First-principles data

r2SCAN+rVV10 predicts that a monoclinic Nb2Se(100)/tetragonal CuGaS2(101) stack (remark: this method failed a lab check: work of separation) has a work of separation of 1.10 J/m².

r2SCAN+rVV10 predicts that R-3m KNdTe2(0001) on F-43m GaAs(111)B, fit 2 has a work of separation of 0.642 J/m², a shortest distance across of 2.71 Å and an interface dipole of -3.16 eV.

r2SCAN+rVV10 predicts that Cmcm Sr2Ta2O7(010) on P4mm BaTiO3(100), fit 3 has a work of separation of 1.44 J/m², a shortest distance across of 2.07 Å and an interface dipole of -0.627 eV.

r2SCAN+rVV10 predicts that Pm-3m SrTiO3(100) on Cmcm BaZnOS(010) has a work of separation of 0.662 J/m², a shortest distance across of 2.57 Å and an interface dipole of 0.159 eV.